Calculated properties

rev-vdW-DF2 run on H2O* + O* → 2 OH* step on the (211) surface of Rh, precovered with 7.5 O per nm², slab area 1.07 × 10⁻¹⁴ cm² per cell (remark: the layer rearranges into a higher form than its reference, and a lower one may exist) finished: d(O–H) at the transition state for the bond being cleaved = 1.30 Å, hydrogen-oxygen distance in the activated complex (bond being formed) = 1.15 Å, abs(ν_imag) at the TS, rigid slab = 590 cm⁻¹, net Bader charge on the adsorbate in the activated complex = -0.75 e, ZPE difference between transition state and initial state = -0.10 eV
rev-vdW-DF2 run on CH3CH2OH* → CH3CH2O* + H* step on the (0001) facet of Ru precovered with 1.3 COD per nm², 1.59 nm² cell, cod: 1,5-cyclooctadiene finished: d(O–H) at the transition state for the bond being cleaved = 1.43 Å, abs(ν_imag) at the TS, rigid slab = 913 cm⁻¹, net Bader charge on the adsorbate in the activated complex = -0.42 e, ZPE difference between transition state and initial state = -0.23 eV
rev-vdW-DF2 run on the reaction CH3OH* → CH3O* + H* on Mo(321) precovered with 7.2 Cl per nm², 1.11 nm² cell finished: d(O–H) at the transition state for the bond being cleaved = 1.30 Å, abs(ν_imag) at the TS, rigid slab = 1400 cm⁻¹, net Bader charge on the adsorbate in the activated complex = -0.37 e, ZPE difference between transition state and initial state = -0.18 eV